Simulation summary

LaTiTaO6 [P312]
functional: DFT (r2SCAN)
calculated band gap: 3.94 eV